First-principles data

formula & space group & case & method & ionization potential (IP) [eV] \\
\hline
orthorhombic Rb2Pd3S4(010) slab & Fddd, no. 70 & thickness t = 5.4 Å & r²SCAN+rVV10 & 3.68 \\
Li2MgTiO4 & I-4m2 & (100) surface, 6.0 Å film & r2SCAN & 5.78 \\
K2Na2HgAs2 & R-3m & (11-20) surface, 5.3 Å film & BLYP & 2.20 \\
La2OS2 & Cmc21 & (010) surface, 15.3 Å film & PBEsol+D3 & 4.44 \\